DFT results

Crystal & Space group & System & Functional & Remark & Electron affinity [eV] \\
\hline
ordered Mg$_{0.5}$Hg$_{0.5}$S & Pmc2$_{1}$, orthorhombic & (0 1 0) face, 21.0 Å slab & vdW-DF & - & 4.35 \\
InGaF6 & R-3 & (11-20) surface, 12.9 Å film & r²SCAN+D3(BJ)-ATM & - & 5.97 \\
Cd1 Cl1 I1 & P2$_{1}$/m, monoclinic & nanosheet, number of layers: 1 & r²SCAN+D3(BJ)+SOC & - & 3.31 \\
H1 K1 Sn1 & Ama2, orthorhombic & (1 0 0) face, 7.0 Å slab & r2SCAN & - & 1.34 \\
Cd1 Pb2 S3 & Cmcm, orthorhombic & (0 0 1) face, 11.7 Å slab & r²SCAN+SOC & - & 3.32 \\
ordered WSe$_{0.5}$Te$_{1.5}$ & Pmc2$_{1}$, orthorhombic & nanosheet, number of layers: 1 & rVV10 & doubtful & 3.64 \\
SrBiO3 & R-3 & (11-20) surface, 6.1 Å film & r²SCAN+D3(BJ)-ATM & - & 4.17 \\
RbKAu2 & Amm2 & (110) surface, 10.0 Å film & r2SCAN & - & 2.41 \\
zirconium trisulfide & P2$_{1}$/m, monoclinic & nanosheet, number of layers: 1 & r²SCAN+D3(BJ) & - & 4.79 \\
B2 Ga1 P3 & Imm2, orthorhombic & (1 0 0) face, 5.1 Å slab & HSE06 & - & 5.52 \\
LaS2 & Pnma & (100) surface, 12.1 Å film & LDA & - & 3.92 \\
Al2 Ga2 N1 P3 & R3m, rhombohedral & (11-20) face, 9.2 Å slab & mBEEF & - & 4.03 \\
Mo4Se7S & R3m & sheet, 2 layers & HSEsol & doubtful & 3.72 \\
B2 N1 P1 & Pmc2$_{1}$, orthorhombic & (1 1 0) face, 7.5 Å slab & PBEsol & - & 4.20 \\
Ba1 Bi2 F12 & P-1, triclinic & nanosheet, number of layers: 1 & rVV10 & - & 8.01 \\
PbZrF6 & Cmme & (110) surface, 15.6 Å film & r2SCAN & - & 2.94 \\
Ga2AlSb3 & P63mc & (10-10) surface, 11.2 Å film & HSE06 & - & 3.89 \\
Pt3 Se4 Te2 & - & nanosheet & LDA & doubtful & 4.22 \\
Ga1 O3 Sc1 & C2/c, monoclinic & (0 0 1) face, 7.9 Å slab & PBEsol & - & 3.28 \\
ordered GeSe$_{0.5}$Te$_{0.5}$ & R3m, rhombohedral & (11-20) face, 4.1 Å slab & LDA & - & 4.18 \\
InAt3 & C2/m & sheet, 1 layer & HSE06+D3 & - & 4.14 \\
Pb2 S1 Se2 Sn1 & Imm2, orthorhombic & (1 0 0) face, 8.5 Å slab & r2SCAN & - & 3.42 \\
F3 In1 V1 & C2/m, monoclinic & (0 1 0) face, 8.0 Å slab & HSEsol & - & 3.70 \\
Ca1 Cl6 Mn1 & - & neutral Ca vacancy defect (VCa) in a sheet, periodic cell with 32 atoms & r2SCAN & doubtful: the cell isn't fully relaxed & 7.08 \\
Bi1 Sc1 Te3 & - & nanosheet & WC & doubtful & 4.56 \\
NaCl-type radium oxide & - & (1 1 0) face, 10.0 Å slab & HSE06 & - & 1.19 \\
Pb1 Te2 Zn1 & R3m, rhombohedral & nanosheet, 2L & N12 & doubtful & 4.08 \\
As1 Ga1 Mg1 & C2, monoclinic & (1 0 0) face, 14.8 Å slab & LDA & - & 4.47 \\
Ge2 O3 & R-3, rhombohedral & nanosheet, 2L & r2SCAN & - & 2.38 \\
Bi1 Cs1 Rb1 Tl1 & Imm2, orthorhombic & (0 1 0) face, 9.4 Å slab & HISS & - & 2.13 \\
Ca3 N3 Ta1 & Cmcm, orthorhombic & (0 0 1) face, 10.2 Å slab & BLYP & - & 1.37 \\
Cu1 H2 K1 & C2/m, monoclinic & (1 1 0) face, 12.5 Å slab & PBEsol+D3(BJ) & - & 1.70 \\